Computed values

| crystal | symmetry | system | functional | Ca magnetic moment in the lowest-energy configuration [Bohr magnetons] | ΔV_rel (ground state) [Å³] | shortest Ca-N distance in the lowest-energy state [Å] |
|---|---|---|---|---|---|---|
| Ti2N (titanium nitride) | No. 136 | calcium diffusion via vacancies, occupying the Ti lattice site, associated with a missing Ti atom | r2SCAN meta-GGA | 0 | 6.1 | 2.20 |